## Cu2TiTe3 [C2/m], wavelength: 500, thickness: 10
r2SCAN+rVV10 results
R at 500 nm: 43 %
plasmonic FOM (−Re ε/Im ε) at 500 nm: 0.00
lightness index L*: 71
CIELAB a*: 0.00
CIE b*: 0.0
chroma √(a*² + b*²): 0.0